{"compound": "Cu5Ge", "space_group": "#65", "system": "(100)-oriented surface, t_film = 5.5 Å", "method": "HISS", "remark": "doubtful", "density of states within about 0.2 eV of the Fermi level [states/eV per atom]": 0.361}
{"compound": "TaRhNiZn", "space_group": "#119", "system": "(100)-oriented surface, t_film = 5.8 Å", "method": "HISS", "density of states within about 0.2 eV of the Fermi level [states/eV per atom]": 0.375}
{"compound": "Mg5YAg6", "space_group": "#10", "system": "(001)-oriented surface, t_film = 7.1 Å", "method": "r2SCAN+D3(BJ)+SOC", "remark": "doubtful", "density of states within about 0.2 eV of the Fermi level [states/eV per atom]": 0.551}
{"compound": "CoPdNi2", "space_group": "#156", "system": "(11-20)-oriented surface, t_film = 5.1 Å", "method": "HSE06", "remark": "doubtful: the run may have ended in a false, metastable or unconverged electronic or spin state", "density of states within about 0.2 eV of the Fermi level [states/eV per atom]": 0.255, "spin polarisation near the Fermi level [%]": -1.11, "largest spin moment on one atom [μB]": 2.299}
{"compound": "MgZr5Zn4", "space_group": "#123", "method": "BEEF-vdW", "density of states within about 0.2 eV of the Fermi level [states/eV per atom]": 0.436}
{"compound": "ScAuAgGa", "space_group": "F-43m", "method": "LDA", "density of states within about 0.2 eV of the Fermi level [states/eV per atom]": 0.389, "mean Fermi velocity [10⁵ m/s]": 6.476}
{"compound": "Fe4Zn3", "system": "(001)-oriented slab, ~10 Å slab cut parallel to {100} of the cubic parent structure, with Hg occupying the outermost Zn sites", "method": "r2SCAN", "density of states within about 0.2 eV of the Fermi level [states/eV per atom]": 0.636, "spin polarisation near the Fermi level [%]": -48.53, "largest spin moment on one atom [μB]": 2.923}
{"compound": "PtCu2Al", "space_group": "I-4m2", "system": "(100) surface, 7.5 Å film", "method": "PBEsol", "density of states within about 0.2 eV of the Fermi level [states/eV per atom]": 0.372}
{"compound": "Pd7Au3", "space_group": "#12", "system": "(110)-oriented surface, t_film = 7.6 Å", "method": "r2SCAN", "density of states within about 0.2 eV of the Fermi level [states/eV per atom]": 1.400}
{"compound": "MgSc2Au4In", "space_group": "#166", "system": "(11-20)-oriented surface, t_film = 7.0 Å", "method": "PBEsol", "density of states within about 0.2 eV of the Fermi level [states/eV per atom]": 0.562}
{"compound": "W5Mo", "space_group": "#12", "system": "(100)-oriented surface, t_film = 18.9 Å", "method": "PBEsol", "remark": "doubtful: this method may have relaxed the cell to another structure than the given one", "density of states within about 0.2 eV of the Fermi level [states/eV per atom]": 0.733}
{"compound": "YIrSi3", "space_group": "#107", "method": "PBEsol", "density of states within about 0.2 eV of the Fermi level [states/eV per atom]": 0.291}
{"compound": "VSn2S2Se4", "space_group": "#8", "method": "TM", "density of states within about 0.2 eV of the Fermi level [states/eV per atom]": 0.362, "spin polarisation near the Fermi level [%]": 60.90, "largest spin moment on one atom [μB]": 1.171}
{"compound": "TiPtAu", "space_group": "#129", "system": "(101)-oriented surface, t_film = 9.3 Å", "method": "TM", "density of states within about 0.2 eV of the Fermi level [states/eV per atom]": 0.705}
{"compound": "Nb5Ni", "space_group": "#65", "method": "r2SCAN", "density of states within about 0.2 eV of the Fermi level [states/eV per atom]": 0.956}
{"compound": "Pt4Cu5Al", "space_group": "#2", "system": "(100)-oriented surface, t_film = 8.4 Å", "method": "PBEsol", "density of states within about 0.2 eV of the Fermi level [states/eV per atom]": 0.413}
{"compound": "TiAl3N4", "space_group": "I4/mmm", "system": "(100) surface, 4.1 Å film", "method": "optB88-vdW", "density of states within about 0.2 eV of the Fermi level [states/eV per atom]": 0.638}
{"compound": "NbTi2C3", "space_group": "#164", "system": "(10-10)-oriented surface, t_film = 10.7 Å", "method": "PBEsol", "density of states within about 0.2 eV of the Fermi level [states/eV per atom]": 0.314}
{"compound": "SrLaSi3", "space_group": "Cmcm", "method": "r2SCAN", "density of states within about 0.2 eV of the Fermi level [states/eV per atom]": 0.502}
{"compound": "VRh3", "space_group": "#221", "system": "(111)-oriented surface, t_film = 6.5 Å", "method": "r2SCAN+D3(BJ)", "density of states within about 0.2 eV of the Fermi level [states/eV per atom]": 1.022}
{"compound": "MgGa5", "space_group": "#12", "system": "(110)-oriented surface, t_film = 14.7 Å", "method": "PBEsol", "density of states within about 0.2 eV of the Fermi level [states/eV per atom]": 0.379}
{"compound": "Hf3C2N", "space_group": "#164", "method": "vdW-DF-cx", "density of states within about 0.2 eV of the Fermi level [states/eV per atom]": 0.158}
{"compound": "LaAu2ZnAl", "space_group": "#119", "system": "(100)-oriented surface, t_film = 8.4 Å", "method": "HSE06", "density of states within about 0.2 eV of the Fermi level [states/eV per atom]": 0.535}
{"compound": "RuPtP", "system": "(110)-oriented slab, film thickness ~8 Å", "method": "LDA", "density of states within about 0.2 eV of the Fermi level [states/eV per atom]": 0.555}
{"compound": "In3AlSb4", "space_group": "#12", "method": "r2SCAN", "density of states within about 0.2 eV of the Fermi level [states/eV per atom]": 0.579}
{"compound": "La2CuZnSi2", "space_group": "#187", "system": "(11-20)-oriented surface, t_film = 6.2 Å", "method": "PBEsol", "density of states within about 0.2 eV of the Fermi level [states/eV per atom]": 0.746}
{"compound": "Rh2Ga2Ge", "space_group": "#164", "system": "(10-10)-oriented surface, t_film = 7.2 Å", "method": "HSE06", "remark": "doubtful", "density of states within about 0.2 eV of the Fermi level [states/eV per atom]": 0.357}
{"compound": "HfSnS2", "space_group": "#166", "method": "r2SCAN", "density of states within about 0.2 eV of the Fermi level [states/eV per atom]": 0.446, "mean Fermi velocity [10⁵ m/s]": 6.894}
{"compound": "Y4Ga2N", "system": "(001)-oriented slab, roughly 15 angstroms thick, using the ordered phase's crystallographic axes", "method": "PBEsol", "density of states within about 0.2 eV of the Fermi level [states/eV per atom]": 0.512}
{"compound": "Y2Mo2Ge2C", "system": "(100) film, about 9 Å thick (on the ordered crystal's own axes), with Nb for the outermost Mo", "method": "r2SCAN", "density of states within about 0.2 eV of the Fermi level [states/eV per atom]": 0.533}
{"compound": "Ni5Si", "space_group": "P-62m", "system": "(10-10) surface, 3.7 Å film", "method": "HSE06", "density of states within about 0.2 eV of the Fermi level [states/eV per atom]": 0.164, "spin polarisation near the Fermi level [%]": -3.54, "largest spin moment on one atom [μB]": 0.942}
{"compound": "Au3Cu2Zn3", "space_group": "#189", "method": "r2SCAN+SOC", "density of states within about 0.2 eV of the Fermi level [states/eV per atom]": 0.272}